DFT results

We ran DFT-PBE on a Mg5ZnO6(100) slab (C2/m) (film 12.8 angstroms in thickness) and found that its surface energy is 0.87 J/m2.